{"compound": "NbC (niobium carbide)", "space_group": "I4/mmm", "system": "Ti_Nb, doped at 1 in 16, biaxially strained by -0.8% in the (001) plane", "method": "PBEsol", "DOS within ~0.4 eV of EF [states/eV per atom]": 0.353}
{"compound": "AlBP2", "space_group": "C2/m", "system": "Ge_P (next to 1 Al, 2 B and 1 P), 1-in-24 replacement", "method": "LDA", "DOS within ~0.4 eV of EF [states/eV per atom]": 0.086}